DFT results

Calculations on a Ga_{As}^{0} center (next to 2 Al, 1 Ga and 1 In) in InGaAlAs3 in C2, No. 5 (36-atom supercell, referenced to the pure elements) with MACE-MPA-0 (machine-learned potential) yield a defect formation enthalpy ΔHf of 1.49 eV.

Calculations on GaAl4As2Sb3 in Cm, No. 8 with r²SCAN yield an electron band mass of 0.36 m_e.

Calculations on a Ti_{Mn} center in Rb2MnF5 in P4/mmm, No. 123 (substitution level 1/4) with rMS-RPBEl (remark: doubtful: the moment doesn't fit the electron count, so bands are partly filled on this k-mesh) yield a net spin magnetic moment per cell of 4.674 μ_B and a max. atomic spin moment ms of 4.436 μ_B.

With r²SCAN, we obtain for a Va_{Ir}^{0} center (10-fold site) in SrIr6SiAs3 in P-6m2, No. 187 (33-atom simulation cell) a density of states within about 0.4 eV of the Fermi energy of 0.379 states/eV per atom.

With rVV10, we obtain for a nanosheet of AsP in C2/m, No. 12 (2-layer-thick film) an energy of cleavage of 0.41 J m⁻².

Calculations on the (100) surface of RbNaS in P4/nmm (7.0 Å film) with r²SCAN yield a conduction band minimum below the vacuum level of 1.64 eV.

Calculations on a Sc_{Ir}^{0} center (site 1 of 2) in Sc5Ir4Ga in P4/mmm, No. 123 (40-atom simulation cell) with GGA-PBEsol yield a mean outward displacement of first-shell atoms from the defect site of 0.094 Å and a largest atomic shift in the host crystal of 0.102 Å.

Calculations on AlB2P2As in I-4m2, No. 119 with r²SCAN yield a calculated bandgap energy of 0.90 eV.

Calculations on a film, in (110) orientation, of La2AsSb (slab thickness ca. 9 Å, Miller indices {100} referred to the underlying cubic lattice) with GGA-PBEsol yield a lattice parameter along the a axis of 6.290 Å, a cell length b of 6.293 Å, an avg. NN distance rNN of 3.067 Å and a distance between the outermost atomic planes of 6.525 Å.

Calculations on a Va_{Si}^{0} center (site 4 of 7) in Ge3Si7C2 in Cm, No. 8 (36-atom supercell, referenced to the pure elements) with MS0 (remark: doubtful: it includes the strain energy of another functional's geometry) yield a defect formation enthalpy ΔHf of 3.32 eV.

Calculations on a (001) film of ZnInGa (about 12 Å thick (on the ordered crystal's own axes), with Al for the outermost Ga) with OFR2 (remark: doubtful) yield a work function of 3.75 eV.

Calculations on the (100) surface of Pt6Ag5 in C2/m (22.1 Å film) with EAM (force field) yield a surface energy γ of 1.99 J m⁻².